Rh(acac)(CO)2 adsorbed on the Rh(211) surface, acac: acetylacetonate
functional: rev-vdW-DF2
remark: some starts fell apart, so it may be short-lived
shortest Rh-Rh bond length at the adsorbate/surface interface: 2.73 Å
closest C(ads)–Rh(surf) contact: 1.98 Å
closest O(ads)–Rh(surf) contact: 2.00 Å
d_max(C-C) within the adsorbate: 1.51 Å
Rh-O bond length of the adsorbed species: 2.18 Å
d_max(C-O) within the adsorbate: 1.31 Å